First-principles data

Calculations on La2MgPd3P4 (lanthanum magnesium palladium phosphide) (P-4m2, #115) with r²SCAN yield a density of states at the Fermi level of 0.32 per eV per atom.
With r²SCAN, we obtain for V3Mn4Ge (Pmmm) a 4p orbital population per Ge atom (occupied states) of 3.4 and a mean energy of the filled germanium 4p states measured from the Fermi level of -4.09 eV.
Calculations on V3MoB4 (vanadium molybdenum boride) (Pmm2, #25) with r²SCAN yield an E_f of -0.83 eV atom⁻¹.
Calculations on Li6 S1 Te2 (I4/mmm, #139) with r²SCAN yield an E_f of -1.26 eV atom⁻¹.
With r2SCAN+U shifted to the HSE06 gap, we obtain for MgMn2O4 (I41/amd) a n(E ⊥ c) at 589 nm of 2.17 and a RI at 589 nm (along c) of 1.88.
With r2SCAN shifted to the HSE06 gap, we obtain for Cs3CeF7 (cesium cerium fluoride) (Cm, #8) a n(0) of 1.50, an ε_∞ of 2.24, a n at 589 nm of 1.51, a long-wavelength refractive-index anisotropy of 0.006, a birefringence value (Δn) at λ = 589 nm of 0.006 and an Abbe number V_d of 45.
With r²SCAN, we obtain for Sc4MgAg intermetallic (P4/mmm, #123) (remark: metallic, and in good metals electrons carry most of the heat) a B/G ratio of 1.91, a P-wave velocity V_P of 5.18 km s⁻¹, a sound velocity v_T (shear mode) of 2.88 km s⁻¹, an average elastic wave velocity v_m of 3.21 km s⁻¹, a θ_Debye of 336 K and a minimal lattice thermal conductivity (k_min) of 0.76 W/mK.
Calculations on Cs3HoSc2Te6 (cesium holmium scandium telluride) (C2/m, #12) with r2SCAN+rVV10 shifted to the HSE06 gap (remark: 4f levels left out) yield a computed absorption onset relative to the band gap of 0.71 eV, a photon energy hν at the 10 per micron onset of direct absorption of 2.48 eV, a direct optical absorption coefficient α at λ = 589 nm of 0.00 per μm and an ideal solar cell efficiency for a 0.5 μm thick absorber with direct absorption only of 10.0 %.
With r2SCAN+U, we obtain for Y2MnCrO6 (yttrium manganese chromium oxide) (P21/c, #14) a band-gap shift per unit pressure of -5.9 meV/GPa, a computed bandgap volume deformation potential α_V of 1.14 eV, a computed derivative of the smallest direct gap with respect to ln V of 1.26 eV, a relative change in magnetic moment per unit volumetric strain, (dM/M)/(dV/V) of 0.22 and a B of 193 GPa.
Calculations on ZrRhIn5 intermetallic (P4/mmm, #123) with r²SCAN yield an E_f of -0.39 eV atom⁻¹.
With r²SCAN, we obtain for CaNiPuS3 (calcium nickel plutonium sulfide) (Cmcm, #63) a net spin moment of 0.67 Bohr magnetons per atom.
With r²SCAN, we obtain for Bi2ScIrO8 (bismuth scandium iridium oxide) (Cmmm, #65) a DOS at the Fermi level (SOC included) of 0.31 per eV per atom.
Calculations on half-Heusler NbCoSb with r²SCAN yield a compression modulus of 168 GPa.
With r²SCAN, we obtain for W3Mo (Cm) a volume per atom of 15.8 Å³ per atom.
Calculations on Gd3 I1 O8 (Cmcm, #63) with r²SCAN yield a 2p orbital population per O atom (occupied states) of 4.9 and an occupied O 2p band center relative to the valence band maximum of -2.14 eV.
Calculations on ZrTaNb intermetallic (I4mm, #107) with r²SCAN yield a product of resistivity and electron mean free path along the least favourable axis of 11.5 ×10⁻¹⁶ Ω m².
Calculations on Cs2Pd3Te4 (cesium palladium telluride) (Fmmm, #69) with r2SCAN + SOC yield a valence-band spin splitting of 0.00 meV, a spin-splitting coefficient α_VB of 0.00 eV Å, a conduction band spin-splitting energy of 0.00 meV and a conduction-band spin-splitting constant α of 0.00 eV Å.
With r2SCAN+rVV10, we obtain for Rb2SmErS4 (P2/m) an energy separation between the two highest valence bands of 0.00 eV.
With r2SCAN+U, we obtain for CaSc2MoO6 (P1) a valence-band separation E_v1 − E_v2 within the VBM spin channel of 0.02 eV.
Calculations on SrZrP2 (strontium zirconium phosphide) (R3m, #160) with r²SCAN yield a volume-normalised absorption cross-section of a small spherical particle in water over 400–700 nm of 15 μm²/μm³ and a volume-normalised absorption cross-section of a small spherical particle in water over 700–1350 nm of 4.8 μm²/μm³.
Calculations on Mo1 Na2 O8 P1 Yb1 (Ibca, #73) with r²SCAN yield a mean Bader atomic volume of sodium of 9.8 Å3, a mean Bader atomic volume of ytterbium of 11.5 Å3, a mean Bader atomic volume of molybdenum of 11.2 Å3, a mean Bader atomic volume of phosphorus of 2.7 Å3 and a mean Bader atomic volume of oxygen of 17.1 Å3.
Calculations on B4 Eu1 Ga3 O12 (C2, #5) with r²SCAN yield a magnetic polarization J of 0.36 T.
Calculations on C15H6F4INO (P21) with r2SCAN+rVV10 yield a density-of-states mass of conduction electrons of 9.6 m₀, a conduction band effective density of states N_c at room temperature of 7.4e+20 cm⁻³, an energy offset of the second conduction band from the first of 0.00 eV, a m_h* of 11 m₀, an effective hole mass for density of states calculations of 11 m₀ and an effective density of states at the valence band edge at room temperature of 8.6e+20 cm⁻³.
Calculations on Ba3Ga2Ge4 (barium gallium germanide) (C2/m, #12) with r²SCAN yield a 4s orbital population per Ge atom (occupied states) of 1.4, a mean energy of the filled germanium 4s states measured from the Fermi level of -8.64 eV, a 4p orbital population per Ge atom (occupied states) of 3.2 and a mean energy of the filled germanium 4p states measured from the Fermi level of -2.79 eV.
Calculations on Mg8PdSn2 intermetallic (Immm, #71) with r²SCAN yield an imaginary part of the interband dielectric function at 3 eV of 13 and an imaginary part of the interband dielectric function at 5 eV of 2.8.
Calculations on fluorite-type PtIn2 with r²SCAN yield an imaginary part of the interband dielectric function at 3 eV of 12 and an imaginary part of the interband dielectric function at 5 eV of 3.8.
Calculations on InGaUBr6 (indium gallium uranium bromide) (P-31c, #163) with HSE yield a computed lowest direct bandgap of 2.00 eV.
Calculations on C5H5NICl (P-1) with r2SCAN+rVV10 yield a band-gap shift per unit pressure of -111 meV/GPa, a computed bandgap volume deformation potential α_V of 1.13 eV, a computed derivative of the smallest direct gap with respect to ln V of 0.99 eV and a B of 10.2 GPa.
Calculations on Rb3Ti2Cl9 (Cmc21) with r2SCAN+U+rVV10 yield a density-of-states mass of conduction electrons of 4.6 m₀, a conduction band effective density of states N_c at room temperature of 2.4e+20 cm⁻³, an energy distance to the next-lowest conduction band with the same spin orientation of 0.00 eV, an energy separation to the opposite-spin conduction band minimum of 0.47 eV, a m_h* of 11 m₀ and an effective hole mass for density of states calculations of 6.0 m₀.
Calculations on CsCrO3F (Cc) with r²SCAN yield a m_e* at 2° from the (100) plane normal of 11 m₀, an electron effective mass in a direction tilted 2 degrees from the c axis of 12 m₀ and an electron m* (∥ b) of 26 m₀.
Calculations on Er1 N3 O9 (P21/c, #14) with r2SCAN+rVV10 yield a 5d orbital population per Er atom (occupied states) of 1.2, an occupied Er 5d band center relative to the valence band maximum of -4.32 eV, a 2p orbital population per N atom (occupied states) of 1.8, an occupied N 2p band center relative to the valence band maximum of -7.58 eV, a 2p orbital population per O atom (occupied states) of 4.4 and an occupied O 2p band center relative to the valence band maximum of -3.03 eV.
With r2SCAN + SOC, we obtain for Sr3Cu2Cd2As4 (strontium copper cadmium arsenide) (P-3m1, #164) a valence-band spin splitting of 0.00 meV, a spin-splitting coefficient α_VB of 0.00 eV Å, a conduction band spin-splitting energy of 0.00 meV and a conduction-band spin-splitting constant α of 0.00 eV Å.